TaWSi$_{4}$ in Cmmm, orthorhombic / PW91 / density of states within about 0.2 eV of the Fermi level: 0.234 states/eV per atom
(110) L10 NiZn surface, slab thickness = 9.6 Å / r2SCAN meta-GGA / density of states within about 0.2 eV of the Fermi level: 0.417 states/eV per atom
(11-20) AuCu$_{3}$ surface in R-3m, rhombohedral, slab thickness = 8.1 Å / DFT (PBEsol) (remark: doubtful: the k-mesh, or the interpolation on it, may be too coarse) / density of states within about 0.2 eV of the Fermi level: 0.341 states/eV per atom
(100) perovskite CaRuO$_{3}$ surface, slab thickness = 11.1 Å / DFT (PBEsol) / density of states within about 0.2 eV of the Fermi level: 0.647 states/eV per atom / spin polarisation near the Fermi level: -14.70 % / largest spin moment on one atom: 0.826 μB
(001) WGe$_{2}$ surface in I4/mmm, tetragonal, slab thickness = 4.1 Å / DFT (PBE) / density of states within about 0.2 eV of the Fermi level: 1.242 states/eV per atom
La3Mg, (111) film, about 9 Å thick / DFT (PBEsol) / density of states within about 0.2 eV of the Fermi level: 1.330 states/eV per atom
ordered RhSi$_{0.5}$Ge$_{0.5}$ in Pmc2$_{1}$, orthorhombic / DFT (PBEsol) / density of states within about 0.2 eV of the Fermi level: 0.349 states/eV per atom
(100) ScTaB$_{2}$ surface in Pmn2$_{1}$, orthorhombic, slab thickness = 6.3 Å / DFT (PBEsol) / density of states within about 0.2 eV of the Fermi level: 0.417 states/eV per atom
(001) CsSi surface in Cmcm, orthorhombic, slab thickness = 11.7 Å / DFT (PBEsol) / density of states within about 0.2 eV of the Fermi level: 0.338 states/eV per atom
(001) NiAl$_{2}$ surface in Immm, orthorhombic, slab thickness = 16.0 Å / DFT (PBE) / density of states within about 0.2 eV of the Fermi level: 0.479 states/eV per atom
Ni$_{2}$Cu$_{3}$, (001) surface slab, approximately 12 Å thick, {110} in cubic notation, with gold replacing the outermost copper / DFT (PBE) (remark: doubtful) / density of states within about 0.2 eV of the Fermi level: 0.861 states/eV per atom
PdNi in Pmmn, orthorhombic / DFT (PBE) / density of states within about 0.2 eV of the Fermi level: 1.617 states/eV per atom / spin polarisation near the Fermi level: -81.17 % / largest spin moment on one atom: 0.864 μB / shear modulus (Hill average): 57.73 GPa / Young's modulus (Hill average): 155.9 GPa / Poisson's ratio (Hill average): 0.351
(0001) α-Ti$_{2}$O$_{3}$ surface, slab thickness = 9.3 Å / DFT-LDA / density of states within about 0.2 eV of the Fermi level: 1.012 states/eV per atom
WP, (100) surface slab, ~9 Å thick, outermost P replaced by N / DFT (PBE) / density of states within about 0.2 eV of the Fermi level: 0.584 states/eV per atom
FeB-type HfSi in Pnma, (100) surface, 3.4 Å film / DFT (PBEsol) / density of states within about 0.2 eV of the Fermi level: 0.883 states/eV per atom
ordered Sn$_{0.5}$Ge$_{0.25}$Si$_{0.25}$, (010) surface slab, thickness ≈ 8 Å, indices referred to the ordered cell, C substituted for the outermost Ge / DFT (PBEsol) (remark: doubtful) / density of states within about 0.2 eV of the Fermi level: 0.352 states/eV per atom
LaAgAl3 in I4mm, (100) surface, 13.1 Å film / DFT-LDA (remark: doubtful) / density of states within about 0.2 eV of the Fermi level: 0.460 states/eV per atom
V2CO in R-3m, (11-20) surface, 4.4 Å film / DFT-LDA / density of states within about 0.2 eV of the Fermi level: 0.815 states/eV per atom
TiSi$_{2}$, (001) surface slab, ~9 Å thick, outermost Ti replaced by Ta / DFT-LDA / density of states within about 0.2 eV of the Fermi level: 0.717 states/eV per atom
Al$_{2}$Cu, (110) surface slab, ~12 Å thick, outermost Al replaced by Pt / MS2 / density of states within about 0.2 eV of the Fermi level: 0.309 states/eV per atom
Hf2Ga in I4/mcm, (101) surface, 10.4 Å film / DFT (PBE) / density of states within about 0.2 eV of the Fermi level: 0.946 states/eV per atom
(100) LaNi$_{2}$Ge$_{2}$ surface in I4/mmm, tetragonal, slab thickness = 4.2 Å / DFT (PBEsol) / density of states within about 0.2 eV of the Fermi level: 0.852 states/eV per atom
MoPt$_{2}$, (001) surface slab, thickness: approx. 12 Å / optB88-vdW / density of states within about 0.2 eV of the Fermi level: 0.852 states/eV per atom
(100) ordered Ta$_{0.5}$Nb$_{0.5}$N surface in Imm2, orthorhombic, slab thickness = 8.8 Å / DFT-LDA / density of states within about 0.2 eV of the Fermi level: 0.535 states/eV per atom
AuAg2 in P-3m1, (0001) surface, 7.2 Å film / r2SCAN meta-GGA (remark: doubtful) / density of states within about 0.2 eV of the Fermi level: 0.306 states/eV per atom
Pd2GeSi in Pmn21, (100) surface, 3.4 Å film / DFT (PBE) / density of states within about 0.2 eV of the Fermi level: 0.411 states/eV per atom
ordered PtGe$_{0.5}$Si$_{0.5}$ in Pmma, orthorhombic / optB88-vdW / density of states within about 0.2 eV of the Fermi level: 0.164 states/eV per atom
(11-20) SnCSi$_{6}$ surface in R3m, rhombohedral, slab thickness = 11.2 Å / DFT (PBEsol) / density of states within about 0.2 eV of the Fermi level: 0.259 states/eV per atom
(110) RuCuAl$_{2}$ surface in P4/mmm, tetragonal, slab thickness = 6.4 Å / DFT (PBEsol) / density of states within about 0.2 eV of the Fermi level: 0.415 states/eV per atom
γ-TiAl / DFT-LDA / density of states within about 0.2 eV of the Fermi level: 0.940 states/eV per atom / mean Fermi velocity: 3.554 10⁵ m/s
(10-10) NiPt surface in R-3m, rhombohedral, slab thickness = 3.9 Å / DFT (PBE) / density of states within about 0.2 eV of the Fermi level: 1.785 states/eV per atom / spin polarisation near the Fermi level: -60.26 % / largest spin moment on one atom: 1.001 μB
Ta2W2TiC5 in I4/mmm / DFT (PBEsol) / density of states within about 0.2 eV of the Fermi level: 0.366 states/eV per atom / shear modulus (Hill average): 208.6 GPa / Young's modulus (Hill average): 521.5 GPa / elastic constant C11: 601.0 GPa / elastic constant C12: 295.2 GPa / elastic constant C13: 146.9 GPa